MgCdSi2As4 (I-4) was studied in r2SCAN+rVV10, where its V/N equals 23.4 Å^3/atom.

Within r²SCAN, tetragonal Mn2FeVN4 (P4/mmm, No. 123) is found to have a density ρ of 6.25 g cm⁻³, a formation energy with respect to competing phases of 98 meV atom⁻¹, a cohesive energy (E_coh) of 4.94 eV per atom and a Fermi-level density of states of 0.50 per eV per atom.

Within r2SCAN+rVV10, tetragonal ordered Sn0.75Ge0.25S2 (P-4, No. 81) is found to have a total magnetic moment per atom of 0.00 Bohr magnetons per atom.

tetragonal LaNi2SbP (P4/nmm, No. 129) was studied in RPBE, where its CH3 adsorption energy (RPBE) equals 0.70 eV and its RPBE adsorption energy difference ΔE_C − ΔE_CH3 equals 2.07 eV.

Within r2SCAN+rVV10, tetragonal Mg12SbTe10I (P-42m, No. 111) is found to have a density ρ of 3.73 g cm⁻³, a formation energy with respect to competing phases of 26 meV atom⁻¹ and a cohesive energy (E_coh) of 3.09 eV per atom.

monoclinic Lu2Hf3N6 (C2/m, No. 12) was studied in r²SCAN, where its V/N equals 13.3 Å^3/atom.

the monoclinic Ba2SrAs2(100) surface (P2_1/c, No. 14) was studied in r²SCAN, where its specific surface energy equals 0.41 J/m2.

Within r²SCAN, monoclinic K2NaTlSn2O6 (Cm, No. 8) is found to have a bulk modulus B0 of 67 GPa.

Within r²SCAN, tetragonal FeAl2B2 (P4/mbm, No. 127) is found to have a ΔHf of -0.13 eV per atom.

Within DD-r2SCANH with spin-orbit coupling, trigonal Ca4Au2Se3 (P-3m1, No. 164) is found to have a computed energy band gap of 1.37 eV.

Within HSE06+D3, cubic CsK2Sb is found to have a total magnetic moment per atom of 0.00 Bohr magnetons per atom.

rhombohedral ordered CaSn1.5Ge0.5P2 (R-3m, No. 166) was studied in r²SCAN, where its bulk modulus B0 equals 45 GPa.